{"formula": "In5NP3As", "sg": "Cm, no. 8", "case": "(0 1 0) surface plane, film 4.0 angstroms in thickness", "xc": "DFT (PBEsol)", "VBM depth below vacuum [eV]": 5.47}
{"formula": "MgGa2SiN4", "sg": "I-42m", "case": "(100) surface, 6.8 Å film", "xc": "HSE06 hybrid DFT", "VBM depth below vacuum [eV]": 6.51}
{"formula": "K2CdO2", "sg": "Pbcn, no. 60", "case": "(0 1 0) surface plane, film 6.1 angstroms in thickness", "xc": "r²SCAN+D3(BJ)-ATM", "remark": "doubtful: the cells may differ in a second way, such as a distortion that only some of them made, so their differences needn't come from the stated change", "VBM depth below vacuum [eV]": 2.58}
{"formula": "MgPb6S7", "sg": "C2/m, no. 12", "case": "(1 0 0) surface plane, film 12.9 angstroms in thickness", "xc": "LAK", "VBM depth below vacuum [eV]": 4.73}
{"formula": "CsRbTe3", "sg": "Cmc21, no. 36", "case": "(1 1 0) surface plane, film 13.7 angstroms in thickness", "xc": "HSE06 hybrid DFT", "VBM depth below vacuum [eV]": 4.37}
{"formula": "GaAlPSb", "sg": "Cm", "case": "(010) surface, 10.2 Å film", "xc": "mBEEF", "VBM depth below vacuum [eV]": 5.17}
{"formula": "MgY2GeO6", "sg": "R-3, no. 148", "case": "(11-20) surface plane, film 10.8 angstroms in thickness", "xc": "vdW-DF3-opt1", "VBM depth below vacuum [eV]": 6.48}
{"formula": "ordered Mg0.2Cd0.8S", "sg": "R3m, no. 160", "case": "(11-20) surface plane, film 4.1 angstroms in thickness", "xc": "HSE06 hybrid DFT", "VBM depth below vacuum [eV]": 6.73}
{"formula": "Sr2OPo", "sg": "P4/nmm, no. 129", "case": "(0 0 1) surface plane, film 9.5 angstroms in thickness", "xc": "rev-vdW-DF2", "VBM depth below vacuum [eV]": 4.50}
{"formula": "Hf3N4", "sg": "R-3m, no. 166", "case": "(11-20) surface plane, film 6.8 angstroms in thickness", "xc": "HSE06 hybrid DFT", "VBM depth below vacuum [eV]": 4.28}
{"formula": "ordered K0.8Na0.2At", "sg": "R-3m, no. 166", "case": "(11-20) surface plane, film 5.0 angstroms in thickness", "xc": "HSE06 hybrid DFT", "VBM depth below vacuum [eV]": 5.96}
{"formula": "BaAs2P", "sg": "C2/m", "case": "(001) surface, 9.0 Å film", "xc": "DFT (PBEsol)", "VBM depth below vacuum [eV]": 2.32}